First-principles data

Crystal, Symmetry, Theory, Remark, Result
triclinic C₂₃H₂₂O₅, P1, HSE06 hybrid DFT, -, computed direct gap Eg^dir 3.42 eV; computed energy gap including spin-orbit interaction 3.42 eV
Rb3Dy2HoO6, C2/m, HSE06 hybrid DFT, 4f levels left out, computed direct gap Eg^dir 5.18 eV
monoclinic Na₃MnCr₂O₆, C2/m, HSE06 hybrid DFT, -, computed direct gap Eg^dir 2.95 eV
orthorhombic NaNd₄N₂I₇, Pna2₁, HSE06 hybrid DFT, 4f levels left out, computed direct gap Eg^dir 3.60 eV; computed energy gap including spin-orbit interaction 3.42 eV; computed minimum direct band gap with spin-orbit coupling 3.43 eV
tetragonal Fr₂SbCl₅, I4mm, HSE06 hybrid DFT, -, computed direct gap Eg^dir 4.35 eV; computed energy gap including spin-orbit interaction 3.92 eV; computed minimum direct band gap with spin-orbit coupling 4.30 eV
monoclinic Sr₂CeHfAs₄, P2/m, HSE06 hybrid DFT, -, computed direct gap Eg^dir 0.39 eV; computed energy gap including spin-orbit interaction 0.34 eV; computed minimum direct band gap with spin-orbit coupling 0.34 eV
triclinic FeAl₂SnO₆, P1, HSE06 hybrid DFT, -, computed direct gap Eg^dir 2.04 eV; computed energy gap including spin-orbit interaction 2.04 eV
apatite-type Sr₅(PO₄)₃Cl, -, r2SCAN meta-GGA, -, computed direct gap Eg^dir 6.02 eV
K2Pb(SeO4)2, R-3m, HSE06 hybrid DFT, -, computed direct gap Eg^dir 5.73 eV; computed energy gap including spin-orbit interaction 4.90 eV; computed minimum direct band gap with spin-orbit coupling 5.29 eV
portlandite Ca(OH)₂, -, GW (G₀W₀@r²SCAN), -, computed direct gap Eg^dir 7.63 eV; QP weight at the VBM 0.79; Z factor at the conduction band edge 0.87
orthorhombic IrPSe, Pmn2₁, HSE06 hybrid DFT, -, computed direct gap Eg^dir 2.18 eV; computed energy gap including spin-orbit interaction 1.45 eV; computed minimum direct band gap with spin-orbit coupling 2.03 eV
monoclinic Na₂PrHoSe₄, P2/m, r²SCAN+rVV10, 4f levels left out, computed direct gap Eg^dir 2.08 eV